First-principles data

| compound | space group | case | functional | substitution energy [eV] |
|---|---|---|---|---|
| Al6C3N2 | R-3m | S substituting for N, 1 in 6 | MACE-MPA-0 (machine-learned potential) | 0.75 |